Simulation summary

Calculations on interstitial Cu in monoclinic As2Se3 in P21/c (in the growth that favours it most, with chemical potentials relative to the elements of -0.22 eV for Cu) with r²SCAN+rVV10 with HSE06 band edges (remark: a lower state may be missing; not checked against measurements) yield a defect formation energy of the +2 charge state for E<sub>F</sub> at the valence band edge of -0.49 eV, a defect formation energy of the +1 charge state for E<sub>F</sub> at the valence band edge of -0.49 eV, a defect formation energy of the -1 charge state for E<sub>F</sub> at the valence band edge of 2.72 eV and a midgap formation energy of 0.51 eV. With r²SCAN+rVV10 with HSE06 band edges, we obtain for a hydrogen atom occupying a selenium lattice site (H<sub>Se</sub>) in rhombohedral InSe (on the 3a site with 3 In neighbours at a mean 2.65 Å, in the growth that favours it most, with chemical potentials relative to the elements of -0.71 eV for H and -1.31 eV for Se) (remark: not checked against measurements) a defect formation energy of the +1 charge state for E<sub>F</sub> at the valence band edge of 1.73 eV, a defect formation energy of the 0 charge state for E<sub>F</sub> at the valence band edge of 2.42 eV, a defect formation energy of the -1 charge state for E<sub>F</sub> at the valence band edge of 3.09 eV, a defect formation energy of the -2 charge state for E<sub>F</sub> at the valence band edge of 4.98 eV and a midgap formation energy of 2.31 eV.